- amorphous Fe0.74Co0.05Nb0.02Cu0.01B0.18: DFT-r2SCAN (remark: a learned potential made the glass; some cells are partly ordered; this method failed its lab check) κ_L(300 K) 0.93 W/m-K
- amorphous Co86Zr14: DFT-r2SCAN (remark: a learned potential made the glass; some cells are partly ordered; this method failed its lab check) κ_L(300 K) 0.88 W/m-K
- amorphous Co0.39Fe0.21Zr0.17B0.23: DFT-r2SCAN (remark: a learned potential made the glass; this method failed its lab check) κ_L(300 K) 0.70 W/m-K
- amorphous Fe0.79Si0.07B0.14: DFT-r2SCAN (remark: a learned potential made the glass; this method failed its lab check) κ_L(300 K) 0.97 W/m-K
- amorphous Fe0.71Si0.08B0.21: DFT-r2SCAN (remark: a learned potential made the glass; this method failed its lab check) κ_L(300 K) 0.89 W/m-K
- amorphous Fe0.81B0.1C0.09: DFT-r2SCAN (remark: a learned potential made the glass; this method failed its lab check) κ_L(300 K) 0.95 W/m-K
- amorphous Co81Zr19: DFT-r2SCAN (remark: a learned potential made the glass; this method failed its lab check) κ_L(300 K) 0.81 W/m-K
- amorphous Zr0.73Ta0.2Fe0.07: DFT-r2SCAN (remark: a learned potential made the glass; some cells are partly ordered; this method failed its lab check) κ_L(300 K) 0.53 W/m-K